Within r2SCAN-D4/SMD//B3LYP-D4, the reaction of HF with B(OH)2–NHSiH3 (model compound for SiBN) that cleaves the B–N linkage in aqueous solution (1 M etchant, 3 more waters treated explicitly, associative channel) (remark: this method missed its lab check) is found to have a Gibbs energy barrier at 25 °C (largest rise from the reactants or any minimum reached first) of 66.4 kJ/mol and a log10 of the Eyring rate per bond in s⁻¹ (25 °C, 1 mol/L of etchant) of 1.2. The Cu interstitial (Cu_i) in zinc-blende Si0.5Ge0.5 (atomically ordered alloy, global-minimum geometry for each charge state q) was studied in DD-r2SCAN (remark: not checked against measurements), where its isotropic principal value of the elastic dipole (positive if it expands the crystal) (charge 0) equals 3.7 eV. An O atom (neighbours Ga at 1.93 Å (which has 4 O), Ga at 1.96 Å (4 O), Zn at 2.14 Å (4 O), In at 2.41 Å (5 O); 3.15 Å from the defect) at an O vacancy holding two H (charge 0; as two H on metals; the missing O was bonded to 2 In and 2 Zn; nearest metals Zn at 2.1 Å, In at 2.2 Å, Zn at 2.6 Å, In at 3.2 Å and Ga at 3.4 Å) in amorphous InGaZnO4 with a low mass density of 5.24 g cm⁻³ was studied in LAK on r2SCAN geometries (remark: such values missed their lab check; a learned potential made the glass; includes a lasting rearrangement of the glass), where its quadrupole coupling C_Q of ¹⁷O equals -2.55 MHz and its field-gradient asymmetry η equals 0.71. monoclinic Hf0.75Zr0.25O2 (P21/c) with uncompensated O vacancies on 3.12% of O sites (fully relaxed, single Hf24Zr8O62 SQS) was studied in r²SCAN (remark: not checked against measurements), where its shortest edge of the pseudocubic cell equals 5.118 Å, its middle edge of the pseudocubic cell equals 5.194 Å and its longest edge of the pseudocubic cell equals 5.287 Å. Within LC-ωPBE + transition-state theory with a kT/h prefactor, a Si dangling bond (backed by three N) near the interface of Si3N4 on the polar faces of GaN (1.0 Å into the amorphous Si3N4 from interface 2, the N face, (000-1), of GaN against Si3N4, total charge 0, reaction: Si• + HF → Si-F + H) (remark: one path at one site in one model; the released atom ends up bonded, not free; not checked against measurements) is found to have a log10 of the zero-point-corrected forward rate per second (at 125 °C) of 9.6 and a log10 of the zero-point-corrected forward rate per second (at 400 °C) of 11.2. Within PBEsol on HSE06 geometries, a silicon–oxygen divacancy (VSi–VO) in hafnium orthosilicate (HfSiO4) (space group #141) (charge -3, spin 1/2, about Cs symmetry, nucleus: O with 1 Si at 1.62 Å and 2 Hf at 2.14 to 2.24 Å, 2.14 Å from the atom with the most spin) (remark: the sign means little, as η is near 1) is found to have a quadrupole coupling eQVzz/h of ¹⁷O of -2.65 MHz. A C atom (bonded to 3 H and N; one of 8 alike) of intact adsorbed Hf(NMe2)4 on clean (111) surface of rhodium (at a coverage of 1.01/nm²) was studied in r2SCAN on r2SCAN+rVV10 geometries, where its Bader charge of C (ground state) equals 0.30 e, its Bader charge of C (with the core hole, counting its charge) equals -0.81 e, its adsorbate's gain of Bader electrons with the core hole (which overstates the charge transfer) equals 0.58 and its range of the initial-state C 1s shifts over the like atoms (highest less lowest) equals 0.38 eV. the transition state for the gas-phase protolysis reaction In(CH3)3 + HCl → In(CH3)2Cl + CH4 (on the singlet surface) was studied in ωB97X-D3(BJ), where its In-C distance (breaking bond) equals 2.29 Å, its In-C Mayer bond order (breaking bond) equals 0.70, its H-Cl distance (breaking bond) equals 1.44 Å, its H-Cl Mayer bond order (breaking bond) equals 0.63, its In-Cl distance (forming bond) equals 2.76 Å and its In-Cl Mayer bond order (forming bond) equals 0.33. Within r2SCAN+rVV10, hexafluoroacetylacetone (enol) adsorbed on hydroxylated wurtzite ZnO(10-10), with 3.0 terminal OH, 3.0 bridging OH and 3.0 H2O per nm² (coverage 0.75 per nm², reacted: split into C5HO2F6 (on Zn) and H (on O), 1 O-H bond opened) (remark: not checked against measurements; other products may be lower) is found to have a reactive adsorption energy from the gas (negative if exothermic) of -1.39 eV. the aqueous cleavage of the Ge-Ge bond of Ge(GeH3)(OH)2-GeH3 (a cluster model of germanium) by F⁻ with NH4⁺ (3 further explicit waters, etchant at 1 mol/L, its parts already together, an alternative to the lowest path found, direct path with no adduct) was studied in ωB97M-V/SMD//B3LYP-D4 (remark: this method missed its lab check; ωB97M-V's barriers for Ge and SiGe are far above those from measured etch rates), where its Gibbs energy barrier at 25 °C (largest rise from the reactants or any minimum reached first) equals 117.3 kJ/mol. Within r²SCAN, Sb-doped wurtzite AlN with Sb on 33.3% of cation sites (fully relaxed, single Al32Sb16N48 SQS) (remark: not checked against measurements) is found to have a lattice constant a of 3.279 Å and a lattice constant c of 5.353 Å. Within r²SCAN, migration of the Re_Mo–V_Mo pair in molybdenum (Mo) (path: the lowest for long-range travel) is found to have a migration barrier of 1.74 eV. the reaction Ru(tmm)(CO)2* → Ru(CO)2* + tmm* on Al-terminated RuAl(100) (tmm: trimethylenemethane) was studied in harmonic transition-state theory on optB88-vdW//rev-vdW-DF2 (remark: the same calculation in rev-vdW-DF2 missed its lab check on barriers), where its log10 of the backward rate constant in s⁻¹ (300 °C, per site at unit coverages) equals 7.2. Within ωB97X-D3(BJ), the transition state of the gas-phase ligand exchange Cu(dmap)2 + BH3 → CuH(dmap) + BH2OCH(CH2N(CH3)2)(CH3) (doublet path, step 1 of 2; dmap: 1-dimethylamino-2-propoxide) is found to have a magnitude of the imaginary frequency of 109 cm-1, a Cu-B distance (additional bond between the two reactants) of 2.46 Å, a Cu-B Mayer bond order (additional bond between the two reactants) of 0.18, a total Hirshfeld charge on the first reactant's atoms of 0.40 e and a net spin population on the first reactant's atoms of 0.98. Vacancy-mediated Cu diffusion in titanium diboride (TiB2) (space group #191) (on the Ti sublattice, in a pair with one Ti vacancy) was studied in r²SCAN (remark: not checked against measurements; may not be converged with the cell's size), where its solute-vacancy binding energy (positive if they attract) equals -0.15 eV. Within ωB97X-D3(BJ), gaseous Ru(allyl)Br(CO)2 (name: (allyl)bromodicarbonylruthenium) is found to have a C-Ru-C angle of 89 degrees, a smallest C-Ru-allyl angle of 99 degrees and a largest C-Ru-allyl angle of 136 degrees. Within ωB97M-V//PBE0-D3(BJ), gaseous WHF3 is found to have a ground-state spin multiplicity of 3. Within RPBE-D3//r2SCAN+rVV10, MgCp2 adsorbed on fluorinated monoclinic ZrO2(-111), with 18.0 F per nm² (molecular adsorbate, areal density 0.75 nm⁻²) (remark: not checked against measurements; partly dissociated, with a bond stretched by over 18%; the surface is metastable, as it has a lower form; a bond of the surface opens) is found to have an adsorption energy (negative if bound) of -0.59 eV. Within r²SCAN, an Pd atom inserted into amorphous W2N (largest interstitial voids as initial sites, relaxed, arithmetic mean over sites) (remark: a learned potential made the glass) is found to have a Bader charge of Pd (at rest) of -0.49 e, a Bader volume of Pd (at rest) of 16.8 Å³, a magnetic moment of Pd (at rest) of 0.0 μB and a distance from Pd to its nearest atom (at rest) of 2.34 Å. Within r²SCAN, the N interstitial (N_i) in rhodium monosilicide (RhSi) (space group #62) (p(N2) = 1 bar, compound formation neglected) (remark: not checked against measurements) is found to have a log10 of the solubility in N atoms per host atom (100 °C) of -32.9, a log10 of the solubility in N atoms per host atom (400 °C) of -20.4 and a log10 of the solubility in N atoms per host atom (800 °C) of -14.6. Within PBEsol + Boltzmann transport with a constant mean free path, YPtIn (space group #189) (r2SCAN-relaxed structure) (remark: not checked against measurements) is found to have a transverse orbital magnetoresistance Δρ/ρ (averaged over three axes, with field times mean free path at 100 T nm) of 2.4 %, a transverse orbital magnetoresistance Δρ/ρ (averaged over three axes, with field times mean free path at 1000 T nm) of 52 %, a longitudinal orbital magnetoresistance Δρ/ρ (averaged over three axes, with field times mean free path at 100 T nm) of 1.1 % and a longitudinal orbital magnetoresistance Δρ/ρ (averaged over three axes, with field times mean free path at 1000 T nm) of 19 %. Within HISS, V_O close to the interface in SiO2/Si(001) model 3 (within a-SiO2, 2.7 Å beyond interface 1, first shell of 2 Si) (remark: one site in one model; one charge is only metastable; not converged with the cell's size; the same calculation in HSE06 missed its lab check) is found to have a transition level above valence band of Si (+2/0) of -1.54 eV. The C interstitial (C_i) in trigonal tellurium (space group #152) was studied in DD-RSH-CAM (remark: a lower state may be missing; a charge may not be stable; this method missed its lab check), where its highest stable charge equals 2 e. An In atom (with a share of the trapped electrons; neighbours O at 2.12, 2.16 and 2.23 Å; nearest metal In at 2.84 Å; 2.12 Å from the defect) at an O vacancy (charge 0; the missing O was bonded to 4 In; nearest metals In at 2.1 Å, In at 2.2 Å, In at 2.6 Å, In at 2.7 Å and Zn at 3.3 Å) in amorphous In-Zn oxide (In:Zn = 5:1) was studied in r2SCAN ΔSCF (remark: not checked against measurements; a learned potential made the glass; the structure isn't a minimum in HSE06), where its core-level In 3d binding-energy shift (relative to its element's mean in the defect-free film) equals 0.01 eV. Within RPBE//r2SCAN+rVV10, the reaction O-Hf(OMe)3* + H2O → O-Hf(OH)(OMe)2* + MeOH (co-reactant's ligand exchange; following O-H* + Hf(OMe)4 → O-Hf(OMe)3* + MeOH; the grafted Hf is bonded to two O of the surface) on hydroxylated m-HfO2(-111), OH_t = 2.3 nm⁻² and OH_br = 2.3 nm⁻² (t = terminal, br = bridging) (lateral cell area of 1.31 nm²) (remark: r2SCAN+rVV10 missed its lab check on barriers; the barrier may be largely the molecule's release from another site) is found to have an activation barrier (from the adsorbed state) of 0.94 eV, a transition-state energy (relative to the separated reactants) of 0.36 eV, a reverse barrier (from the adsorbed products) of 0.26 eV and an overall barrier (largest rise from any state to a later one, desorption included) of 0.94 eV. wurtzite-structure AlN containing 8.33 at.% gallium and 8.33 at.% yttrium relative to total cations (zero external stress, random alloy modelled by one Al40Ga4Y4N48 SQS, no domain walls) was studied in r²SCAN (remark: the same calculation in r2SCAN+rVV10 missed its lab check), where its piezoelectric constant d33 equals 6.3 pm/V, its piezoelectric constant d31 equals -2.6 pm/V, its piezoelectric constant d15 equals -3.5 pm/V and its piezoelectric constant d33,f of a clamped film (along c) equals 4.53 pm/V. Within HSE, Zn on Si's site next to Zn on Si's site in diamond cubic Si (space group Fd-3m) (charge 0, spin 1, about D3d symmetry, nucleus: Si with 3 Si at 2.34 to 2.36 Å and 1 Zn at 2.38 Å, with the most spin, mean of 6 alike) (remark: the ground state is unsure; probably depends on the cell's size) is found to have a net spin on the atom (in its Voronoi cell) of 0.117 electrons, a net s spin on the atom (in its PAW sphere) of 0.005 electrons, a net p spin on the atom (in its PAW sphere) of 0.051 electrons and a net d spin on the atom (in its PAW sphere) of 0.002 electrons. Within GGA-PBEsol, interstitial N at the coincidence interface of Al3Sc(111) with Ru(0001) (one solute atom per 0.87 nm², matched at 3:13 surface cells, rotated by 16.1°, Ru strained by 2.7% and 2.7%) (remark: the same calculation in r2SCAN missed its lab check; an idealized interface, with no sites tried inside the Ru; the conductor would break within itself first) is found to have a Rice-Wang change in the work of separation per solute atom (negative if embrittling) (solute on the Al3Sc fracture surface) of -0.04 eV. Within DFT-LDA, polar orthorhombic (Pca21) Hf0.5Zr0.5O2 with Si on 3.12% of the cation sites and uncompensated vacancies on 3.12% of the O sites (stress-free, one quasi-random Zr16Hf15SiO62 cell) (remark: not checked against measurements) is found to have a Hill bulk modulus of 200 GPa and a Hill shear modulus of 105 GPa. Within r²SCAN, an O atom (bonded to 2 In and 1 Ga; to 2 In and 2 Ga without the defect; 1.59 Å from the defect) at interstitial H (charge +1; as a hydroxyl; nearest metals Ga at 2.4 Å, Ga at 2.5 Å, In at 2.6 Å, In at 2.9 Å and In at 3.1 Å) in amorphous indium gallium oxide with an atomic In:Ga ratio of 1:2 (remark: such values missed their lab check; a learned potential made the glass; the sign means little, as η is near 1) is found to have a quadrupole coupling C_Q of ¹⁷O of -3.55 MHz and a field-gradient asymmetry η of 0.95. Zr substituting for Ga (ZrGa) in monoclinic gallia (charge +1, on the Ga site with 6 O at 1.94 to 2.07 Å, atom: Ga with 4 O at 1.82 to 1.86 Å, 3.3 Å from the defect) was studied in HSE06 ΔSCF on r2SCAN geometries (remark: such values missed their lab check, which had only other elements), where its core-level Ga 2p binding-energy shift (relative to the same site in the perfect crystal) equals 0.49 eV and its core-level Ga 2p binding-energy shift (relative to the mean over Ga's sites in the perfect crystal) equals 0.53 eV. Within harmonic transition-state theory on optB88-vdW//rev-vdW-DF2, splitting of chemisorbed CH2OH into adsorbed HCHO and a hydrogen adatom on Al-terminated Al3Ta(110) (remark: the same calculation in rev-vdW-DF2 missed its lab check on barriers; a lower minimum than the products' lies just after the saddle) is found to have a log10 of the backward rate constant in s⁻¹ (300 °C, per site at unit coverages) of 7.7.